Within rev-vdW-DF2, the band of the antisymmetric Ge-H stretch of GeH3 bonded to Si (4 modes per cell) at the reacting site after the step Ge2H6(g) → GeH3* + GeH3* (at the two atoms of one dimer (bare Si and bare Si)) on (2×1) Si(001) with H termination everywhere else (2.4 nm² per periodic cell) (remark: the product may have lower forms) is found to have a mean length of the stretching bonds of 1.542 Å. Within r²SCAN+rVV10, the band of the Si-O stretch of OH bonded to Si (mixed with the motion of the slab's own bonds; 4 modes per cell) at the reacting site before the step O-H* + Hf(NEtMe)4 → O-Hf(NEtMe)3* + HNEtMe on a-SiO₂ (4.1 OH/nm²) (1.5 nm² per periodic cell) (remark: one small patch, and a learned potential made the glass) is found to have a mean length of the stretching bonds of 1.619 Å, a Cartesian force constant between the bond's two atoms (along the bond) of 28.0 eV/Å² and a share of the named motion in the band of 62 %.